Simulation summary

Crystal  Space group  Method  Result
SrCaMnO4(001) surface  I4mm  r2SCAN+U  surface energy 0.8 J/m²
Gd2CCl  P63/mmc  r2SCAN  largest atomic moment 7.03 μB; magnetisation 2.11 T; size of the spin polarisation at Fermi level 21 %; lead of parallel spins over the best other order 8 meV per magnetic atom
Ca2GeSe2S2  Ama2  r2SCAN+rVV10  theoretical band gap 2.4 eV
SrCa2WN4  Pbca  a fit to the RPA's screening (on r2SCAN's bands)  inverse range of the screening 1.32 Å⁻¹